Q: What does r²SCAN give for TiNbS₆ (Pm, No. 6) (remark: the magnetic order is undecided)?
A: The net moment is 0.03 μB per atom.

Task: estimate the r²SCAN result for K3Au3As2 (R-3m).
Answer: net moment 0.00 μB per atom

Task: estimate the r²SCAN result for ZrCuSiP (P4/nmm).
Answer: net moment 0.00 μB per atom

Q: What does r²SCAN give for Y₂Sc₃S₂ (I4/mmm, No. 139)?
A: The net moment is 0.00 μB per atom.

Q: What does r2SCAN+rVV10 give for Y₇Ru₂N₄ (I4/mmm, No. 139)?
A: The net moment is 0.00 μB per atom.

Task: estimate the r²SCAN result for Li₃(NH₂)₂Br (Immm, No. 71).
Answer: net moment 0.00 μB per atom

Q: What does r²SCAN give for CdCrO₄ (I4₁/amd, No. 141)?
A: The net moment is 0.00 μB per atom.

Q: What does r²SCAN give for Ba₂PaSbO₆ (R3, No. 146)?
A: The net moment is 0.00 μB per atom.

Q: What does r²SCAN give for Pt₂BiSb (P6̄m2, No. 187)?
A: The net moment is 0.00 μB per atom.

Q: What does r2SCAN+rVV10 give for half-Heusler HfIrSb (F-43m)?
A: The net moment is 0.00 μB per atom.

Task: estimate the GGA-PBEsol result for Y₂Sc₂Ge₂C (I4/mmm, No. 139).
Answer: net moment 0.00 μB per atom

Q: What does r2SCAN+rVV10 give for LiCrSn₂Se₆ (C2/m, No. 12)?
A: The net moment is 0.00 μB per atom.

Task: estimate the r²SCAN result for Y2RhH2 (I4/mmm).
Answer: net moment 0.00 μB per atom

Q: What does vdW-DF3-opt2 give for LuTeCl (Pmmn, No. 59)?
A: The net moment is 0.00 μB per atom.

Task: estimate the r²SCAN result for K₃AlF₆ (R3̄, No. 148).
Answer: net moment 0.00 μB per atom

Q: What does rev-vdW-DF2 give for GaBrCl2 (C2/m)?
A: The net moment is 0.00 μB per atom.

Task: estimate the r²SCAN result for Nb₄C₃ (Pm3̄m, No. 221).
Answer: net moment 0.00 μB per atom

Q: What does r²SCAN give for LaRh₅Pd₂Ga₉ (I4mm, No. 107)?
A: The net moment is 0.00 μB per atom.

Q: What does HSE give for BaCaSn₂O₆ (Pmc2₁, No. 26)?
A: The net moment is 0.00 μB per atom.

Task: estimate the r²SCAN result for Zr₂NiSi₂ (I4/mmm, No. 139).
Answer: net moment 0.00 μB per atom

Task: estimate the r²SCAN result for RhSb (P6₃/mmc, No. 194).
Answer: net moment 0.00 μB per atom

Task: estimate the r²SCAN result for Pt₅SnP (P4/mmm, No. 123).
Answer: net moment 0.00 μB per atom

Task: estimate the r²SCAN result for Li5As2 (R-3m).
Answer: net moment 0.00 μB per atom

Task: estimate the r²SCAN result for Sr₃RuRh₅P₆ (C2, No. 5).
Answer: net moment 0.00 μB per atom